crystal; space group; system; theory; solution energy of Se on the C site [eV]; enthalpy of solution of Se substituting for C at the solubility limit [eV]; volume change per Se atom substituting for C [Å^3]
Ti₃MoC₃; #63; isolated Se solute atom; r2SCAN; 1.14; 3.04; 11.9
V₁₂Al₃C₈; #193; isolated Se solute atom; r2SCAN; 2.92; 4.81; 14.4
cubic NbC; -; isolated Se solute atom; r2SCAN; 2.64; 3.65; 14.3
Nb₂C; #164; isolated Se solute atom; r2SCAN; 1.32; 3.18; 12.4
V₄AlC₃ MAX phase; -; isolated Se solute atom; r2SCAN; 3.26; 4.90; 14.5
Ti₂V₃C₄; #12; isolated Se solute atom; r2SCAN; 2.11; 4.01; 14.1
Hf3Al3C5; P63/mmc; dilute Se solute; r2SCAN; 0.85; 2.50; 14.9
Zr₂V₂C₃; #12; isolated Se solute atom; r2SCAN; 0.81; 3.65; 14.9
Nb₄AlC₂; #63; isolated Se solute atom; r2SCAN; 1.04; 2.62; 14.8
V3SiC2; P63/mmc; dilute Se solute; r2SCAN; 2.39; 3.55; 16.4
Ta₃C; #166; isolated Se solute atom; r2SCAN; 2.13; 3.76; 13.6